Simulation summary

K2TlBr3 [Immm, orthorhombic]; MACE-MPA-0 (machine-learned potential); enthalpy of formation -1.60 eV/atom
Ba3Se2Po [P-3m1, trigonal]; HSE06+SOC; computed largest E_g near the Fermi energy 1.534 eV; computed energy of the lowest unoccupied state relative to the highest occupied state 1.534 eV
In5AsSb4 [Cm], (010) surface, 4.6 Å film; HISS+SOC; computed smallest direct gap 2.075 eV
BiSb5Te9 [P3m1, trigonal], neutral tellurium-site vacancy (V_Te) (site 1 of 9), 45-atom simulation cell, with respect to the elemental phases; MACE-MPA-0+D3(BJ) (machine-learned potential); defect formation energy 1.40 eV
Fe5Ag4Ni [Pmmm, orthorhombic]; EAM (force field); mean atomic volume 14.4 Å³/atom
Ga2BP3(010) [Cm, monoclinic], d_slab = 5.4 Å; DFT-LDA (remark: doubtful: it includes the strain energy of another functional's geometry); surface energy per unit area 1.14 J m⁻²
SnPt2Se6 [P-31m, trigonal], 2D sheet, thickness 1 layer; rev-vdW-DF2; VBM depth below vacuum 6.02 eV
FeNi5P [P4/mmm, tetragonal]; DFT (r2SCAN); unit cell dimension a 3.567 Å; unit cell dimension c 6.164 Å
ordered Cd0.8Hg0.2Te(100) [I-4m2, tetragonal], d_slab = 4.6 Å; r2SCAN+D3(BJ)-ATM (remark: doubtful: it includes the strain energy of another functional's geometry); surface energy per unit area 0.29 J m⁻²
Ba3MgTaNbO9 [P3m1, trigonal], neutral barium-site vacancy (V_Ba) (site 2 of 3), 30-atom simulation cell, with respect to the elemental phases; PET-OMat-S (machine-learned potential); defect formation energy 8.19 eV
CaTiIr2Ge(100) [I-4m2, tetragonal], d_slab = 8.1 Å; PET-OMAD-S (machine-learned potential); surface energy per unit area 1.42 J m⁻²
Nb4MoSi3 [C2/c], neutral Mo vacancy, 32-atom cell; DFT (r2SCAN); average outward displacement of the defect's nearest neighbors -0.106 Å; maximum atomic displacement in the host lattice 0.129 Å